Simulation summary

PET-OMat-S (machine-learned potential) gives BGa₂In₃Sb₆ (space group P3m1, #156) (+2% isotropic strain within the (112̄0) plane) an E(ε) − E(0) of 6.053 meV/atom and a mean biaxial stress (tension positive) of 1.523 GPa.
WC gives PbTe (space group P6₃/mmc, #194) (uniaxial strain ε = +2% along [0001]) an E(ε) − E(0) of 1.731 meV/atom, a uniaxial stress σ (positive in tension) of 0.888 GPa and a median ħω of optical transitions of 2.148 eV.
optB88-vdW predicts that Pb₄S₃Se₃Sn₂ (space group Cm, #8) (-1.5% biaxial strain in (100), no Poisson relaxation) has an E(ε) − E(0) of 3.396 meV/atom and a mean biaxial stress (tension positive) of -1.318 GPa.
PET-OMAD-S+D3(BJ) (machine-learned potential) gives AlAsSSi (space group P3m1, #156) (+0.5% isotropic strain within the (0001) plane) (remark: doubtful: it relaxed to a cell whose proportions differ from the given one's by over 8%) an E(ε) − E(0) of 0.399 meV/atom and a mean biaxial stress (tension positive) of 0.650 GPa.